First-principles data

InCu$_{4}$Gd in No. 216, gadolinium-site hafnium, site fraction 1/4 by r2SCAN meta-GGA (remark: doubtful) => net spin magnetic moment per cell 21.76 μB, maximum spin magnetic moment on a single atom 6.843 μB
Ca3SrCdO5 in Cm by r2SCAN meta-GGA => heat of formation -2.79 eV per atom
InNi$_{2}$Y in No. 194, (10$\bar{1}$0) face, 11.3 Å thick film by DFT-LDA => density of states within about 0.2 eV of the Fermi energy 0.707 states/eV per atom
SnInMg$_{6}$ in No. 123 by r2SCAN+SOC (remark: doubtful) => density of states within about 0.4 eV of the Fermi energy 0.423 states/eV per atom
TiVZn6 in P-6m2 by r2SCAN+D3(BJ) => density of states within about 0.4 eV of the Fermi energy 0.561 states/eV per atom
K2UO4 in I4/mmm, Pu substituting for U, 1 in 5 by mBEEF => net spin magnetic moment per cell 1.999 μB, maximum spin magnetic moment on a single atom 2.343 μB
ordered LaBiO$_{2}$I$_{0.5}$Br$_{1.5}$ in No. 107 by r2SCAN+D3(BJ) => heat of formation -2.35 eV per atom
HgCuAgSiS$_{4}$ in No. 82, sulfur-site antimony, site fraction 1/16 by DFT (PBEsol) => substitution energy 1.81 eV
ordered PbS$_{0.25}$Se$_{0.25}$Te$_{0.5}$ in No. 99 by PBE0 => theoretical band gap 1.28 eV
LaCoBN in P4/nmm, (100) surface, 16.6 Å film by HSEsol+SOC (remark: doubtful: it includes the strain energy of another functional's geometry) => γ$_{surf}$ 2.07 J/m²
TiRu3Al2 in Cmmm by r2SCAN meta-GGA => cell parameter a 4.247 Å, unit cell dimension b 12.71 Å, lattice parameter c 3.032 Å, crystal density 8.218 g/cm3, mean NN distance 2.595 Å, shortest nearest-neighbor distance 2.591 Å
NaO$_{2}$Br in No. 14, neutral bromine vacancy, simulation box of 32 atoms by DFT (PBEsol) (remark: doubtful) => net spin magnetic moment per cell 0.500 μB, maximum spin magnetic moment on a single atom 0.163 μB